{"formula": "MnFe₇", "sg": "P2/m", "case": "(001)-plane biaxial strain: +3%", "xc": "r²SCAN", "density of states within about 0.2 eV of the Fermi energy [states/eV per atom]": 0.812, "electron spin polarization in an energy window around EF [%]": -64.38, "largest atomic spin magnetic moment [μB]": 3.297}
{"formula": "SnSiO4", "sg": "P2", "xc": "SevenNet-0 (machine-learned potential)", "cell volume per atom [Å3/atom]": 16}